Simulation summary

formula & symmetry & theory & result \\
\hline
EuCuIn4 & Cmcm & r²SCAN & bulk modulus 55 GPa \\
Ba2La2Cu2Ti2O11 & P4/mmm & r²SCAN & formation energy -2.95 eV/atom \\
B$_4$CaRu$_4$ & P4$_2$/n & GGA-PBE & formation energy -0.36 eV/atom \\
Co$_3$GeS$_2$Sn & R$\bar{3}$m & r²SCAN & bulk modulus 116 GPa \\
LiMn$_2$O$_6$Sb & R3 & r²SCAN & largest atomic moment 4.07 μB; magnetisation 0.22 T; lead of parallel spins over the best other order -54 meV per magnetic atom \\
Mn$_4$Sb$_3$Sn & P$\bar{6}$m2 & r2SCAN with spin-orbit coupling in second variation & anisotropy constant K in r2SCAN 0.49 MJ/m³; anisotropy energy per magnetic atom in r2SCAN 0.130 meV; orbital moment of the most magnetic atom in r2SCAN 0.020 μB \\
Cu$_2$F$_4$Li & C2/m & r²SCAN & formation energy -2.00 eV/atom \\
F$_8$FeV & P2$_1$ & r2SCAN+U & largest atomic moment 4.08 μB; magnetisation 0.00 T; lead of parallel spins over the best other order -89 meV per magnetic atom \\
CoO$_6$RuSr$_2$ & C2/m & r²SCAN & volume 11.9 Å³/atom \\
Mn3Fe2O6 & C2/m & r2SCAN+U+rVV10 & largest atomic moment 4.10 μB; magnetisation 0.00 T; lead of parallel spins over the best other order -168 meV per magnetic atom \\
Mn2OsPdSb2 & P-4m2 & GGA-PBE & density 9.29 g/cm³; energy above competing phases 188 meV/atom; cohesive energy 4.21 eV/atom; states at Fermi level 0.54 per eV per atom \\
CuIr$_3$Tm$_2$ & R$\bar{3}$m & r²SCAN & formation energy -0.78 eV/atom \\
Ca2RhSi2 & C2/m & r²SCAN & magnetic moment 0.00 μB/atom \\
CoNiO$_6$Pt$_2$ & R3 & HSE06 & largest atomic moment 2.58 μB; magnetisation 0.00 T; lead of parallel spins over the best other order -3 meV per magnetic atom \\
MgW3N6 & P63/mmc & r²SCAN & density 11.44 g/cm³; energy above competing phases 63 meV/atom; cohesive energy 6.08 eV/atom \\
Fe$_3$Nb$_2$Si & P6$_3$/mmc & r²SCAN & largest atomic moment 2.29 μB; magnetisation 0.00 T; size of the spin polarisation at Fermi level 0.0 %; lead of parallel spins over the best other order -23 meV per magnetic atom \\